Crystal	Symmetry	System	Theory	Result	experiment
CrB-type GaLa	-	wavelength: 633, thickness: 10	DFT (PBEsol)	color coordinate b* 3; C* value in CIELAB colour space 6; planar-surface αs 41 %; visible light transmittance of a film 10 nm thick 19 %; hyperbolic window width ΔE 0.00 eV; reflectance contrast between polarisations at 633 nm 2 points	-
zinc-blende CdTe	F-43m	-	hybrid DFT (HSE06)	calculated smallest valence-to-conduction band separation at the same k-point 1.49 eV; density 5.61 g/cm3; energy above the convex hull of competing phases -357 meV atom⁻¹	band gap = 1.44 eV (cubic, direct), density = 5.87 g/cm³ (cubic, 300 K)
Al5Ru6Nb	Immm, #71	-	DFT (r2SCAN)	shear modulus μ 117 GPa; modulus of elasticity in tension 299 GPa	-
RbB6	Pm-3m	(100) surface	DFT (r2SCAN)	E_surf 1.03 J m-2	-
CdCuAgSiSe4 (1 1 0)	Pc, #7	-	DFT (r2SCAN)	E_surf 0.24 J m-2	-
orthorhombic BeSiN2 (1 1 0)	-	-	DFT (r2SCAN)	ionization potential 5.49 eV	-
Rb4MgCl6	R-3c	-	r2SCAN+rVV10	volume per atom 30.2 Å3/atom	-
Re2BiO6	C2/c, #15	-	DFT (r2SCAN)	shear modulus μ 95 GPa; modulus of elasticity in tension 239 GPa	-
Nb2CuCS2	P3m1, #156	-	DFT (r2SCAN)	density 6.14 g/cm3; energy above the convex hull of competing phases 35 meV atom⁻¹; atomisation energy per atom 5.88 eV per atom; electronic DOS g(EF) 0.25 per eV per atom	-
IrSrSi3	I4mm, #107	-	DFT (r2SCAN)	imaginary part of the interband dielectric function averaged over 800–2500 nm 43.5; volume-normalized absorption cross-section of a small spherical particle in water, averaged over λ = 700–1350 nm 4.7 μm² per μm³; volume-normalized absorption cross-section of a small spherical particle in water, averaged over λ = 400–700 nm 18.7 μm² per μm³	-
Mo2MgO4	Fd-3m, #227	temperature: 300, mass of: Mg, mass: 40.1	Boltzmann equation in r2SCAN+U, with Mg's mass set to 40.1	mean phonon Γ/ω at 300 K (r2SCAN+U BTE, atomic mass of one species altered) 0.80 %; interband tunnelling share of the lattice thermal conductivity at 300 K (Boltzmann equation, r²SCAN+U, modified mass for one element) 1.00 %; ratio of four-phonon to total scattering for heat-transporting modes at T = 300 K in an r2SCAN+U BTE calculation with the mass of one atomic species altered 18.0 %; phonon mean free path at 50% cumulative lattice thermal conductivity at 300 K (BTE, r2SCAN+U, one element's mass changed) 171.0 nm	-
RhFe6Ge	P4/mmm, #123	-	DFT (r2SCAN)	shear modulus μ 62 GPa; modulus of elasticity in tension 165 GPa	-